Computed values

5-atom Re cluster on the Pt(111) surface, most stable horizontal arrangement; r2SCAN+rVV10; r$_{min}$(Re-Re) within the cluster 2.44 Å; d$_{min}$(Pt_surf) 2.53 Å; total Bader charge of the cluster 1.92 e; Σm_Hirshfeld over the cluster atoms (spin only) 2.8 μB; metal–support adhesion energy of the whole cluster, with the free cluster held in its adsorbed shape (positive if bound) 17.55 eV
a 6-atom Re cluster on bare CoSi2(111), ending in a Si-Co-Si trilayer, lowest flat-lying form; r2SCAN+rVV10 (remark: the flat form isn't level); r$_{min}$(Re-Re) within the cluster 2.49 Å; d$_{min}$(Si_surf) 2.38 Å; total Bader charge of the cluster -1.14 e; Σm_Hirshfeld over the cluster atoms (spin only) 0.0 μB; metal–support adhesion energy of the whole cluster, with the free cluster held in its adsorbed shape (positive if bound) 21.79 eV
4-atom Re cluster on bare Ta-terminated θ-TaN(0001), most stable horizontal arrangement; GGA-PBEsol; r$_{min}$(Re-Re) within the cluster 2.45 Å; d$_{min}$(Ta_surf) 2.49 Å; total Bader charge of the cluster -2.04 e; Σm_Hirshfeld over the cluster atoms (spin only) 0.0 μB; metal–support adhesion energy of the whole cluster, with the free cluster held in its adsorbed shape (positive if bound) 18.16 eV
Re_2 cluster supported on a MoTe$_{2}$ monolayer, minimum-energy piled-up or vertical arrangement; r2SCAN+rVV10; r$_{min}$(Re-Re) within the cluster 2.16 Å; d$_{min}$(Te_surf) 2.60 Å; total Bader charge of the cluster 0.11 e; Σm_Hirshfeld over the cluster atoms (spin only) 2.1 μB; metal–support adhesion energy of the whole cluster, with the free cluster held in its adsorbed shape (positive if bound) 2.71 eV
1T-PtSe$_{2}$-monolayer-supported Re3 cluster, most stable horizontal arrangement; r2SCAN+rVV10 (remark: the flat form isn't level); r$_{min}$(Re-Re) within the cluster 2.21 Å; d$_{min}$(Se_surf) 2.36 Å; total Bader charge of the cluster 1.01 e; Σm_Hirshfeld over the cluster atoms (spin only) 3.1 μB; metal–support adhesion energy of the whole cluster, with the free cluster held in its adsorbed shape (positive if bound) 4.84 eV